DFT results

Task: estimate the LDA result for Mg2GeSiO6 in R3.
Answer: calculated band gap 4.8 eV

Task: estimate the optB86b-vdW result for ZrGe₂SiO₈ in Cmm2, orthorhombic.
Answer: calculated smallest direct gap 2.572 eV